MnAu6Ag2 in C2/m
functional: HSE06
remark: doubtful: it includes the strain energy of another functional's geometry
ΔHf: -0.16 eV/atom

ordered Cs0.5K2.5P in No. 156
functional: HSE06
ΔHf: -0.21 eV/atom

WRu2Ni3Al4 in No. 99
functional: PBEsol
ΔHf: -0.52 eV/atom

C8H10INO in No. 2
functional: SevenNet-0+D3(BJ) (machine-learned potential)
ΔHf: -0.31 eV/atom

Pb2SeBr2 in No. 166
functional: r2SCAN+rVV10
ΔHf: -1.00 eV/atom

ordered Al0.625Ga0.375As in No. 25
functional: r2SCAN
ΔHf: -0.56 eV/atom

rutile SnO2 in P42/mnm
functional: RPA@r2SCAN
ΔHf: -1.93 eV/atom
measured: formation enthalpy = -580 kJ/mol (rutile)

Zn3InFeO6 in No. 160
functional: r2SCAN
remark: doubtful
ΔHf: -1.68 eV/atom

YNi4Si6 in No. 121
functional: r2SCAN
ΔHf: -0.43 eV/atom

Ir5Pt3Ni2 in No. 8, Cm-ordered, unlike-pair fraction 48%
functional: PET-OMat-S (machine-learned potential)
ΔHf: 0.03 eV/atom

VWZn in P3m1
functional: MACE-MPA-0 (machine-learned potential)
ΔHf: 0.13 eV/atom

PbBi2S4 in No. 63
functional: r2SCAN
ΔHf: -0.49 eV/atom